crystal, system, method, D(E) averaged from about 0.2 eV below to about 0.2 eV above EF [states/eV per atom], avg. Fermi velocity vF [10⁵ m/s], ħω_p (directional average) [eV], "bulk resistivity × MFP, directional mean [10⁻¹⁶ Ω m²]", strain energy Es [meV per atom], shear stress τ [GPa]
AlB2-type TaB2, +5.4% [1-100]/[0001] shear strain, r2SCAN, 0.310, 9.062, 9.113, 5.989, 18.70, 12.21